Computed values

When Ru substituting for Sn (3-fold site) in Sn3O4 in P21/c (1 in 12) is calculated with rVV10, the ΔE_sub is 4.2 eV. When manganese ruthenium rhodium germanide (MnRuRhGe) in F-43m, no. 216 is calculated with AM05, the electronic DOS in a window of about ±0.4 eV centered on the Fermi energy is 0.551 states/eV per atom, the spin polarization near the Fermi level is 85.00 % and the largest atomic spin magnetic moment is 3.318 μ_B. When a (0 0 1)-oriented intermetallic V3W surface in Cmcm, no. 63 (6.4 Å thin film) is calculated with r²SCAN, the surface formation energy is 2.9 J/m^2. When the (110) surface of La2AuGe in P4/mmm (10.3 Å film) is calculated with r2SCAN+SOC (remark: doubtful), the electronic DOS in a window of about ±0.2 eV centered on the Fermi energy is 0.610 states/eV per atom.